DFT results

crystal; space group; case; method; result
monoclinic ordered Sc0.6In0.4N; C2/m; -; r²SCAN; conduction-band effective mass 0.58 mₑ
ScAg3C; Pm-3m; -; GGA-PBE; average volume per atom 17 A^3/atom
Sr2Pd2In; C2/c; +0.8% uniaxial strain along [001]; GGA-PBE; "D(E) averaged from about 0.2 eV below to about 0.2 eV above EF 0.437 states/eV per atom; strain energy 0.274 meV per atom; uniaxial stress σ (positive in tension) 0.424 GPa"
tetragonal LaMnBiO; P4/nmm; P = 4 GPa; GGA-PBEsol; average volume per atom 20 A^3/atom